Simulation summary

Rh4PtNi (Pm) by DFT (r2SCAN) → average distance from the Rh site to its 12 nearest neighbors 2.691 Å
CrWRh10 (Cm) by DFT (PBEsol) → average distance from the Rh site to its 12 nearest neighbors 2.675 Å
Rh3AgCu4 (Cm) by DFT (r2SCAN) → average distance from the Rh site to its 12 nearest neighbors 2.649 Å
Ir3RhAl4 (P2/m) by DFT (r2SCAN) → average distance from the Rh site to its 12 nearest neighbors 2.745 Å